First-principles data

Calculations on Si diffusion along the Σ5(210)[001] symmetric tilt GB in bcc Mo with PBEsol (remark: the same calculation in r2SCAN missed its lab check) yield a migration energy of the substitutional silicon–molybdenum vacancy complex along [001] of 1.64 eV, a migration energy of the substitutional silicon–molybdenum vacancy complex along [1-20] of 2.74 eV and an activation energy for migration of the Si interstitial or interstitialcy along [001] of 1.35 eV.